DFT results

| formula | symmetry | theory | result |
|---|---|---|---|
| Li2O | Pnma | r2SCAN | DOS effective mass m<sub>d</sub>* of the conduction band 0.81 m₀; effective density of states at the conduction band edge at room temperature 1.8e+19 per cm³; gap to the next-higher conduction band 1.19 eV; hole effective mass m<sub>p</sub>* 2.1 m₀; valence band DOS mass 3.3 m₀; N<sub>V</sub> (300 K) 1.5e+20 per cm³ |
| AgSn<sub>2</sub>Se<sub>3</sub>S | R-3m | r2SCAN+rVV10 | average atomic basin volume of silver from Bader analysis 23.0 Å^3; average atomic basin volume of tin from Bader analysis 18.0 Å^3; average atomic basin volume of selenium from Bader analysis 30.6 Å^3; average atomic basin volume of sulfur from Bader analysis 26.2 Å^3 |
| Tl2CuPa2S6 | C2/m | r2SCAN+rVV10 | net magnetization 0.09 Bohr magnetons per atom |
| MnV<sub>2</sub>SbO<sub>8</sub> | Cmmm | r2SCAN+U shifted to the HSE06 gap | refractive index n<sub>a</sub> at 589 nm 2.84; index of refraction along b at a wavelength of 589 nm 5.74; c-axis refractive index at 589 nm 2.97 |